Simulation summary

## orthorhombic NiPtSi2 (Pmc2_1)
GGA-PBE results
density of states within about 0.2 eV of the Fermi energy: 0.247 states/eV per atom

## (10-10) rhombohedral C2HfZr surface (R-3m), 3.8 Å slab
GGA-PBE results
remark: doubtful: it includes the strain energy of another functional's geometry
surface energy γ: 2.76 J/m²

## (11-20) rhombohedral LaNaO2 surface (R-3m), 5.4 Å slab
DFT-LDA results
surface energy γ: 1.35 J/m²

## trigonal AlAsGa2Sb2 (P3m1)
PET-OMAD-S (machine-learned potential) results
Voigt–Reuss–Hill shear modulus: 28.57 GPa
E_VRH: 72.72 GPa
second-order elastic constant C11: 95.53 GPa
second-order elastic constant C12: 33.34 GPa
second-order elastic constant C13: 29.23 GPa
second-order elastic constant C33: 104.8 GPa